Simulation summary

FeCo5 in P-1; DFT-r2SCAN; nearest neighbours (Co–Co): 2.42 Å; nearest neighbours (Fe–Co): 2.42 Å
RaCr₂P₄O₁₄ in No. 2; r²SCAN+SOC; magnetic anisotropy constant: 0.013 MJ/m³; magnetic anisotropy energy: 0.012 meV per magnetic atom
In₆Sr₃Ba₂ in No. 187; DFT-r2SCAN; bulk modulus: 30 GPa
Mn₂ZnBaF₈ in No. 10; r²SCAN+U; quadrupole coupling size (Zn): 10.0 MHz; highest NQR line (Zn): 2.84 MHz; field gradient Vzz (Mn): 4.82 ×10²¹ V/m²; field gradient's asymmetry (Mn): 0.72; quadrupole coupling size (Mn): 38.5 MHz; highest NQR line (Mn): 10.7 MHz